DFT results

HSE06 on r2SCAN geometries predicts that an O atom (bonded to 2 In and 2 Zn; 2.51 Å from the defect) at interstitial H (charge -1; as H on metal; nearest metals Zn at 1.7 Å, In at 1.9 Å, Zn at 3.0 Å, Ga at 3.3 Å and Ga at 3.5 Å) in amorphous InGaZnO4 of low density (5.53 g/cm³) (remark: such values missed their lab check; a learned potential made the glass; usually not the lowest form at this charge) has a quadrupole coupling C_Q of ¹⁷O of -2.37 MHz.